Calculated properties

MgSr2Zn (P4/mmm); r2SCAN; basal-plane ρλ: 16.18 10⁻¹⁶ Ω m²; c-axis resistivity scaling figure of merit (ρ0λ): 16.30 10⁻¹⁶ Ω m²
CuAgPt (I4mm), on the lattice of AuAgCu; r2SCAN+SOC; electronic density of states near the Fermi level (within about 0.2 eV): 0.423 states/eV per atom; ⟨vF⟩: 7.131 10⁵ m/s